Calculated properties

(111)-oriented Ti2Ir6B surface (space group Fm-3m, no. 225) by RPBE => RPBE adsorption energy of H -0.658 eV